{"compound": "amorphous SiO2 with 1.4 free OH per nm²", "system": "etch step (*O)SiF3 + H2O(g) → *OH + SiF3(OH)(g) (H2O breaking the last Si-O back bond; once the site has reacted with 2 HF), at the Si that starts bonded to F at 1.56, F at 1.57, F at 1.58 and O at 1.59 Å, whose 1.59 Å bond breaks, 1.45 nm² cell", "method": "r²SCAN+rVV10", "remark": "one patch of a glass that a learned potential made; one site of one small amorphous model; the surface is metastable, as it has a lower form; charges from the smooth valence density", "QTAIM charge of the reacting Si atom in the transition state [e]": 3.29, "QTAIM charge of the reacting H atom in the transition state [e]": 0.67}
{"compound": "3C-SiC (space group F-43m) doped with 3.0×10²¹ cm⁻³ S occupying 6.25% of the Si sites", "system": "non-SOC calculation, ordered array of charge-neutral dopants, undoped r2SCAN cell parameters, dopant point group 3m", "method": "HSE06 on r²SCAN geometries", "remark": "not checked against measurements; another form is close in energy, and other methods may prefer it", "calculated average in-gap impurity band energy relative to the VBM [eV]": 1.45, "calculated bottom of the impurity band in the band gap, measured from the valence band maximum [eV]": 1.05, "calculated maximum energy of the in-gap impurity band (IB), referenced to Ev [eV]": 1.53, "degree of filling of the impurity band in the forbidden gap [%]": 100, "S-projected weight of the in-gap impurity band [%]": 24, "contribution from the neighbours of S to the impurity band in the band gap [%]": 39}
{"compound": "the gas-phase ligand exchange RuOF4 + BCl3 → RuOClF3 + BCl2F", "method": "PW6B95-D3(BJ)//ωB97X-D3(BJ)", "remark": "not checked against measurements", "enthalpy change of the reaction at 298 K [kJ mol⁻¹]": -104.2}
{"compound": "bare AlAs(110)", "system": "reaction N (adatom) + As (top layer) → N (top layer) + As (adatom) (incorporation of an adatom), A = 1.36 nm² per surface cell", "method": "r²SCAN+rVV10", "mean N–host bond length (N as an adatom) [Å]": 1.87}